Formula  Symmetry  Theory  Remark  Highest optical phonon frequency at Γ [1/cm]
Pt4Ag6LiAu  I4/mmm, #139  DFT-PBEsol  without LO-TO splitting  321